According to r2SCAN+rVV10, HClO (space group Cmc21) has an E_f of -0.43 eV per atom.

According to r2SCAN+rVV10, LaHgI3Br2 (space group Pm) (remark: or more) has a highest hole effective mass in any crystal direction of 50 m_e.

At the r2SCAN+rVV10 level, NiP8 (space group C2/m) shows a mean atomic volume of 17.7 Å³ per atom.

According to r²SCAN, BaMgSi (space group P4/nmm) has an E_f of -0.48 eV per atom.